r²SCAN run on Cs12FeIr3F28 (Immm), (31-2) surface (remark: perhaps lowered by a distortion) finished: surface energy = 0.23 J/m2
r²SCAN run on HgCsHF6 (Cm) finished: total magnetic moment per atom = 0.00 μ_B/atom
r²SCAN run on Sr3OTe2 (Pnma) finished: total magnetic moment per atom = 0.00 μ_B/atom
r²SCAN run on Nb3Te2 (I4/mmm), (001) surface plane finished: surface energy = 0.07 J/m2